First-principles data

| Compound | Space group | Case | Functional | Remark | Result |
|---|---|---|---|---|---|
| L11 AgPt | - | (10-10) face, 5.7 Å thick film | PBEsol | - | calculated band-gap energy 0.00 eV |
| Ti2EuSrO6 | Fm-3m | - | PBEsol | - | density of electronic states g(E) within roughly 0.4 eV on either side of the Fermi level 0.551 states/eV per atom; DOS spin polarization near EF 67.43 %; maximum local spin moment 6.467 μB |
| ordered InTe0.5Se0.5 | Cm | freestanding sheet, number of layers: 1 | r2SCAN+D3(BJ) | - | ΔHf -0.49 eV/atom |
| ordered Si0.5Sn0.5 | P3m1 | - | PBE | doubtful | density of electronic states g(E) within roughly 0.4 eV on either side of the Fermi level 0.148 states/eV per atom |